Simulation summary

Compound & Case & Theory & Remark & Result \\
\hline
V_O near the a-SiO$_2$/a-InGaZnO$_4$ interface, model 2 & 3.4 Å deep in the a-InGaZnO$_4$ layer measured from interface 2, bonded to 1 Ga, 1 In and 1 Zn & HSE06 hybrid DFT & one site in one model; a metastable level; the glass itself may hold the carrier; includes a wider rearrangement of the stack; a lower structure may be missing; this method missed its lab check & +2/+1 trap level above the valence band edge of amorphous InGaZnO$_4$ 2.45 eV; trap depth below the conduction band of amorphous InGaZnO$_4$, +2/+1 transition 0.17 eV; +2/+1 trap level above the valence band edge of amorphous SiO$_2$ 3.19 eV; trap depth below the conduction band of amorphous SiO$_2$, +2/+1 transition 4.28 eV \\
oxygen vacancy near the a-Al$_2$O$_3$/a-InGaZnO$_4$ interface & layer: amorphous Al$_2$O$_3$, distance from interface 2: 3.1 Å, bonded atoms: 3 Al & TASK & one site in one model; one charge is only metastable; not converged with the cell's size; a lower structure may be missing; the same calculation in HSE06 missed its lab check & +2/+1 trap level above the valence band edge of amorphous InGaZnO$_4$ 3.51 eV; +2/0 trap level above the valence band edge of amorphous InGaZnO$_4$ 3.28 eV \\